{"formula": "sulvanite-type copper tantalum selenide", "xc": "r²SCAN", "r2SCAN electronic dielectric constant": 6.80}
{"formula": "AgHf7O16", "sg": "P1, No. 1", "xc": "r²SCAN", "density [g/cm3]": 10.00, "E_hull (compound itself excluded from the hull) [meV/atom]": 99, "crystal binding energy relative to isolated atoms [eV/atom]": 7.11}
{"formula": "P2S7", "sg": "P2_1/c, No. 14", "xc": "HSE", "computed minimum direct band gap [eV]": 3.00}
{"formula": "La2Te2S", "sg": "Cmc21", "xc": "r²SCAN+rVV10", "shear modulus of elasticity [GPa]": 21, "E [GPa]": 56}
{"formula": "GeLa2Pt3", "sg": "Pmm2, No. 25", "xc": "r²SCAN", "shear modulus of elasticity [GPa]": 19, "E [GPa]": 53}
{"formula": "As4Cd2SiSn", "sg": "I-4, No. 82", "xc": "HSEsol", "cell volume per atom [A^3/atom]": 25}
{"formula": "Zr2MnFe3", "sg": "R-3m", "case": "(02-21) surface", "xc": "r²SCAN", "work function φ [eV]": 3.8}
{"formula": "CdHfNTi", "sg": "P-3m1, No. 164", "case": "no spin", "xc": "r²SCAN+rVV10", "density [g/cm3]": 9.52, "crystal binding energy relative to isolated atoms [eV/atom]": 5.51, "electronic DOS g(EF) [per eV per atom]": 0.439}
{"formula": "Al2ErGe2", "sg": "P-3m1, No. 164", "xc": "r²SCAN", "remark": "4f moments left out", "magnetization M [μ_B/atom]": 0.0}
{"formula": "Ag2BiCsS3", "sg": "P2_1/c, No. 14", "xc": "G0W0 with spin-orbit coupling", "computed E_gap [eV]": 1.3}
{"formula": "BaCu", "sg": "P6_3/mmc, No. 194", "case": "(0001) slab", "xc": "r²SCAN+rVV10", "surface energy σ [J/m2]": 0.3}
{"formula": "Bi2SiTi4", "sg": "I4/mcm, No. 140", "case": "(110) slab", "xc": "r²SCAN", "work function φ [eV]": 4.7}
{"formula": "Y8Sc18VN27", "sg": "C2/m", "xc": "r²SCANh", "density [g/cm3]": 4.91, "E_hull (compound itself excluded from the hull) [meV/atom]": 63}
{"formula": "lead sulphide", "sg": "Cmcm, No. 63", "case": "interstitial sodium", "xc": "a hydrogen-like model (on r²SCAN+rVV10's band mass)", "remark": "a hydrogen-like estimate", "position of the defect's donor level below E_CBM [eV]": 0.00, "trap depth of the deepest defect level, relative to the nearest band edge [eV]": 0.00}
{"formula": "Co2CuNi2", "sg": "P-3m1, No. 164", "xc": "r²SCAN", "shear modulus of elasticity [GPa]": 95, "E [GPa]": 248}
{"formula": "B2 CoTi", "xc": "r²SCAN+rVV10", "mean formation energy of a set of vacancies [eV]": 2.11}
{"formula": "Hf15O32Ru", "sg": "P1, No. 1", "xc": "r²SCAN", "computed E_gap [eV]": 0.8}
{"formula": "NiTiZn2", "sg": "Fm-3m, No. 225", "xc": "r²SCAN", "cell volume per atom [A^3/atom]": 13}
{"formula": "BiGaI10O30Rb4", "sg": "C2, No. 5", "xc": "r²SCANh", "magnetization M [μ_B/atom]": 0.0}
{"formula": "YU2O7", "sg": "R-3m", "xc": "r²SCAN", "density [g/cm3]": 8.75, "E_hull (compound itself excluded from the hull) [meV/atom]": 28, "crystal binding energy relative to isolated atoms [eV/atom]": 7.04}
{"formula": "ZrPdSb", "sg": "F-43m", "xc": "r²SCAN", "computed E_gap [eV]": 0.0}
{"formula": "AsIn3Se3", "sg": "R3m, No. 160", "case": "neutral vacancy on the selenium sublattice, Se-rich", "xc": "r²SCAN+rVV10", "ΔEf [eV]": 2.6}
{"formula": "Mg2N3Nb", "sg": "P2_1/c, No. 14", "xc": "r²SCAN", "cell volume per atom [A^3/atom]": 11}
{"formula": "CrO6SbTi", "sg": "P4_2nm, No. 102", "xc": "r²SCAN+U", "K0 [GPa]": 224}
{"formula": "YHf5N6", "sg": "C2/m", "case": "(131) surface", "xc": "r²SCAN", "surface energy σ [J/m2]": 1.6}
{"formula": "Mg2O6ScTa", "sg": "R3, No. 146", "xc": "r²SCAN", "formation energy per atom [eV/atom]": -3.3}
{"formula": "As3Ge2Mg2P", "sg": "C2, No. 5", "case": "(30-1) slab", "xc": "r²SCAN", "remark": "on (30−1), next to As and Ge", "r2SCAN dissociative adsorption energy of H2 (adjacent fragments) [eV]": -0.86}
{"formula": "Cu2Y2Zn", "sg": "Immm, No. 71", "case": "(013) slab", "xc": "GGA-PBEsol", "surface energy σ [J/m2]": 1.2}
{"formula": "MoMn2B4", "sg": "Immm", "case": "(112) surface", "xc": "RPBE", "non-dissociative H2 adsorption energy with the RPBE functional [eV]": -0.18}
{"formula": "CoLa3", "sg": "Pnma, No. 62", "xc": "r²SCAN", "formation energy per atom [eV/atom]": 0.0}
{"formula": "Ge7PdTe16", "sg": "I-4, No. 82", "xc": "r²SCAN+rVV10", "magnetization M [μ_B/atom]": 0.0}
{"formula": "AgGa5Se8", "sg": "P-42m", "xc": "r²SCAN+rVV10", "magnetization M [μ_B/atom]": 0.0}